Calculated properties

Compound; Space group; System; Functional; Remark; Result
BaRhBiO6; P312; (11-20) surface, 5.4 Å film; r²SCAN; -; net magnetization 0.00 μB per atom
tetragonal AuO; I4_1/a, No. 88; (110) face, 9.6-Å-thick slab; MS0; doubtful: it includes the strain energy of another functional's geometry; surface formation energy 0.66 J/m2
hexagonal ZrAuCu; P-6m2, No. 187; (11-20) face, 13.4-Å-thick slab; HSE06; doubtful: it includes the strain energy of another functional's geometry; surface formation energy 1.89 J/m2
Mo6PtNi; P4/mmm; neutral Ni vacancy, 32-atom cell; vdW-DF3-opt1; -; mean density of states in a window of roughly ±0.4 eV centred on EF 0.916 states/eV per atom
rhombohedral ScBi2InO6; R3, No. 146; Pb(Bi) center (site 2 of 2), 1/8 substitution; AM05; doubtful: it includes the strain energy of another functional's geometry; substitution energy 1.08 eV
monoclinic Mg3GeSi4N8; C2, No. 5; neutral Va(N) center (site 3 of 4), 32-atom supercell; PBEsol; -; "calculated largest gap near EF 1.121 eV; calculated energy separation between the highest filled and lowest empty states 0.000 eV"
hexagonal Y3CuAl5; P-62m, No. 189; -; PBEsol; -; "mean density of states in a window of roughly ±0.2 eV centred on EF 0.418 states/eV per atom; Voigt–Reuss–Hill shear modulus 57.11 GPa; VRH Young's modulus 139.6 GPa; elastic modulus C11 142.4 GPa; elastic modulus C12 51.40 GPa; elastic modulus C13 57.66 GPa"
trigonal YInSe3; P3m1, No. 156; -; N12-SX; -; "calculated lowest direct bandgap 1.522 eV; directionally averaged hole effective mass (harmonic mean) 0.586 mₑ"
spinel Mg2SiO4; -; Mo(Si) center, 1/8 substitution; r2SCAN+rVV10; -; "net spin magnetisation per cell 2 μ_B; largest atomic spin magnetic moment 1.148 μ_B"
Lu4Se3S; Pm-3m; neutral S-on-Se antisite, 32-atom cell, from the pure elements; HSE06; doubtful: it includes the strain energy of another functional's geometry; formation energy E_f -0.69 eV
tetragonal La2FeAlO6; I4/m, No. 87; neutral Va(Al) center, 40-atom supercell; WC; not the ground state; "net spin magnetisation per cell 15 μ_B; largest atomic spin magnetic moment 3.090 μ_B"
tetragonal Nb4Ir5; I4/mmm, No. 139; -; LDA; -; mean density of states in a window of roughly ±0.4 eV centred on EF 0.743 states/eV per atom
rhombohedral Ti2V11; R-3m, No. 166; neutral Va(V) center (16-fold site), 52-atom supercell, V-rich conditions; PET-OMAD-S (machine-learned potential); -; formation energy E_f 3.64 eV
La2PdCu; Amm2; (010) surface, 3.9 Å film; vdW-DF2; -; mean density of states in a window of roughly ±0.2 eV centred on EF 1.387 states/eV per atom
tetragonal La2BiTe; I4_1/amd, No. 141; (101) face, 11.6-Å-thick slab; optPBE-vdW; -; surface formation energy 0.81 J/m2
orthorhombic ScHf2NiCu2Al3; Amm2, No. 38; (010) face, 16.7-Å-thick slab; PBEsol; -; mean density of states in a window of roughly ±0.2 eV centred on EF 0.736 states/eV per atom